PBE predicts that NbReSi (Pnma) has a formation energy of -0.43 eV per atom.

PBEsol+DMFT at 600 K gives tetragonal Sr2NiSbO6 (I4/m, no. 87) (double counting: following, kelvin: 600) a magnetic ions' share of the states at the poorer edge of that gap of 0.0 %.

r2SCAN gives cubic KZnSb (P213, no. 198) a magnetic moment of 0.00 μB per atom.

r2SCAN gives rhombohedral Tl3CrWCl9 (R3m, no. 160) a formation energy of -1.23 eV per atom.

r2SCAN gives hexagonal SrGa2P2 (P63/mmc, no. 194) a density of 4.29 g/cm³, an energy above competing phases of 12 meV/atom and a cohesive energy of 3.64 eV/atom.

PBE gives hexagonal TaCo3B2 (P6/mmm, no. 191) a volume of 9.9 Å³ per atom.

evGW0 gives tetragonal Li2MgHfO4 (I-4m2, no. 119) a computed band gap of 6.39 eV.

r2SCAN+rVV10 predicts that monoclinic NaLu3O5 (Cm, no. 8) has a formation energy of -3.44 eV per atom.